{"compound": "MgZn2-type ScTc2 (10-10)", "system": "d_slab = 9.0 Å", "method": "GAM", "density of states within about 0.2 eV of the Fermi energy [states/eV per atom]": 0.938}
{"compound": "La5CoSn", "space_group": "P4/mmm, No. 123", "system": "Rh_Co center, site fraction 1/4", "method": "BEEF-vdW", "remark": "doubtful: it includes the strain energy of another functional's geometry", "ΔE_sub [eV]": -1.34}
{"compound": "WPd5Cu4", "space_group": "P4/mmm", "system": "neutral Cu vacancy (site 2 of 2), 40-atom cell, from the pure elements", "method": "SevenNet-l3i5 (machine-learned potential)", "energy of formation [eV]": 1.20}
{"compound": "vanadyl phosphate (VPO5)", "space_group": "P4/nmm, No. 129", "system": "two-dimensional (2D) nanosheet, 1-layer-thick film", "method": "DFT (LDA)", "conduction band minimum below the vacuum level [eV]": 6.24}